Simulation summary

Mn_n cluster (n = 3) on a clean wurtzite ZnO(10-10) slab, minimum-energy surface-parallel geometry by r²SCAN+rVV10 -> min. d(Mn–Mn), intracluster 2.74 Å, minimum distance to surface O atoms 1.98 Å, Bader net charge on the supported cluster (positive = electron-deficient) 2.02 e, Hirshfeld-partitioned net spin moment on the supported cluster 4.8 μ_B, cluster–substrate binding energy excluding the relaxation of the detached cluster (positive = bound) 6.44 eV